DFT results

* Sc₂Ru₁₂P₇ (P6̄), r2SCAN-optimized geometry: HSE06 + Boltzmann transport with a constant mean free path (remark: the same calculation in r2SCAN missed its lab check; so anisotropic that a polycrystal's value can lie far from the mean) apparent carrier conc. n_Hall at 295 K (from magnitude of avg. R_H) 0.801 ×10²² cm⁻³, Hall mobility per nanometre of carrier mean free path (T = 295 K) 2.54 cm²/Vs
* amorphous indium zinc oxide (In:Zn = 2:1 in atomic ratio) with interstitial hydrogen, charge +1, hydroxyl O bonded to In at 2.07 and 2.15 Å, next O at 1.77 Å from H: r²SCAN (remark: a learned potential made the glass; this method's wavenumbers just missed their lab check) harmonic O–H stretch wavenumber 3210 cm⁻¹, oxygen–hydrogen bond length 0.989 Å, net charge on H by Bader partitioning 0.61 e
* elementary step RuOF* + * → RuF* + O* on Ru(0001): harmonic transition-state theory on RPBE//rev-vdW-DF2 decadic logarithm of the forward rate coefficient in s⁻¹ at 200 °C 9.5, decadic logarithm of the forward rate coefficient in s⁻¹ at 300 °C 10.1, decadic logarithm of the forward rate coefficient in s⁻¹ at 400 °C 10.5, log10 of the reverse rate coefficient in s⁻¹ per surface site at 300 °C, for unit coverages of the reacting species 4.2
* wurtzite cadmium(II) sulfide, F at an interstitial site (Fᵢ): r2SCAN+rVV10 with HSE06 band edges (remark: a lower state may be missing) (1+/1-) thermodynamic transition level above the valence band edge 0.31 eV, (1+/1-) thermodynamic transition level below the conduction band edge 1.92 eV